When a surface W atom (bonded to H and 10 W, and to C and Al of the adsorbate; 0.2 Å above the adsorbate-free surface's top heavy atom) beside the adsorbed product of the step AlMe3 → AlMe2* + Me* on bare W(110) (coverage 0.88 per nm²) is calculated with r2SCAN on r2SCAN+rVV10 geometries (remark: the product may have lower forms), the ground-state Bader charge of W is 0.21 e and the q_Bader(W) with the core hole (hole charge included) is -0.40 e.